Task: estimate the r2SCAN meta-GGA result for chlorine-doped cubic SrTiO3 (space group Pm-3m), 1.23% O-site substitution, 6.2×10²⁰ cm⁻³ (periodic arrangement of neutral dopant atoms, cell size and shape as in the undoped r2SCAN bulk) (remark: the same calculation in HSE06 missed its lab check; forms that distort the whole host were lower).
Answer: change from spin-orbit coupling in the optical effective mass (undoped host with as many electrons in rigid bands) 2 %

Task: estimate the r2SCAN meta-GGA result for the F-43m CdTe host with antimony incorporated at 6.25% of the tellurium lattice positions (9.0×10²⁰ cm⁻³) (periodically repeated neutral impurities, r2SCAN+rVV10 lattice of the pure host) (remark: the same calculation in HSE06 missed its lab check).
Answer: change from spin-orbit coupling in the optical effective mass (undoped host with as many holes in rigid bands) 15 %